First-principles data

Calculations on triclinic Bi3SbS4Br4 in P1, no. 1 (under biaxial strain of +2.4% in the (100) plane) with LDA yield a volume of 26.6 Å³/atom. Calculations on orthorhombic Nb2W3Ta in Cmm2, no. 35 (at the lattice parameters of TaW3Mo2) with LDA (VWN) yield a density of states within about 0.2 eV of the Fermi level of 0.632 states/eV per atom. Calculations on NaTlIn2Cl4 in P2/m with evGW0@r2SCAN yield a theoretical smallest direct gap of 2.994 eV. Experiment gives ZnGeAs2 (I-42d) a formation enthalpy of -73.2 kJ/mol. Calculations on chalcopyrite zinc germanium arsenide in I-42d, no. 122 with PBEsol+D3(BJ) yield a formation energy of -0.08 eV/atom. With r2SCAN, we obtain for rhombohedral TiNa3F7 in R3m, no. 160 a theoretical band gap of 4.62 eV. Calculations on monoclinic GaInAt6 in C2, no. 5 with r2SCAN+D3(BJ) yield a volume of 41.2 Å³/atom. With PBEsol, we obtain for monoclinic AgCuGe2N2O2 in Pm, no. 6 a mean electron effective mass of 0.48 m_e. Calculations on rhombohedral GeSi3C3Sn in R3m, no. 160 with PET-OMAD-S (machine-learned potential) (remark: without LO-TO splitting) yield a highest zone-center phonon frequency of 810 cm-1.